DFT results

Task: estimate the r²SCAN molecular dynamics result for one impact of a neutral 50 eV Ar atom on hydroxylated monoclinic HfO2(-111), with 2.3 terminal OH, 2.3 bridging OH and 2.3 H2O per nm² (incident along the normal, aimed at a point 0.1 Å from the highest Hf atom, on a line that passes 1.78 Å from O 1.0 Å below the top and 0.10 Å from Hf 2.1 Å below the top, slab at 0 K, depths below the host's highest atom, negative above it) (remark: the pseudopotentials make the closest collision's repulsion too high; the total energy wasn't well conserved; one trajectory, not a mean).
Answer: slab KE at t = 419.8 fs 8.75 eV